Calculated properties

Calculations on tetragonal W2Pt5Cu2 (No. 139) with r²SCAN yield a volume per atom of 14.5 Å^3/atom. With r²SCAN, we obtain for OsGa2 (I4/mmm) a net magnetic moment μ of 0.00 μB/atom. With r²SCAN+U, we obtain for LiMg2Al2VO8 (Imm2) a calculated direct band gap of 1.12 eV. Calculations on monoclinic Zn5Ni24CrO30 (No. 12) with r²SCAN+U yield a net magnetic moment μ of 0.07 μB/atom.